DFT results

crystal & space group & case & theory & result \\
\hline
(110) CoFe surface & Pm-3m & t$_{film}$ = 5.9 Å & PBE & magnetic moment 2.24 μB/atom \\
TaNbS$_{2}$Se$_{2}$ & C2/m & two-dimensional structure, 1-layer & PBE+D3(BJ) & mean distance to the nearest neighbour 2.510 Å; height between the outermost atoms 3.429 Å; lattice constant a 3.397 Å; lattice constant b 5.870 Å \\